DFT results

[MACE-MPA-0 (machine-learned potential)] SrPbSiGeO6 in Pmmm, orthorhombic: G_Hill = 101.8 GPa, Young's modulus E in the Hill approximation = 252.4 GPa, maximum zone-centre phonon frequency ω_max of the modelled cell = 669.5 cm-1, mixing energy relative to SrPbGe2O6 and SrPbSi2O6 in the P4/mmm structure = 0.484 meV atom⁻¹
[MEAM (force field)] Li3Mg in Fm-3m, cubic: G_Hill = 6.17 GPa, Young's modulus E in the Hill approximation = 16.43 GPa, ΔH_mix from the Im-3m end members Li and Mg = -41.92 meV atom⁻¹, Poisson's ratio (Voigt–Reuss–Hill average) = 0.332